Calculated properties

* O diffusion along the Σ17 (410)[001] symmetric tilt grain boundary in fcc Cu: GGA-PBEsol (remark: the same calculation in r2SCAN missed its lab check) energy of O in the substitutional position above its ground-state configuration there 0.35 eV, energy difference between interstitial O and the most stable state of O there 0.00 eV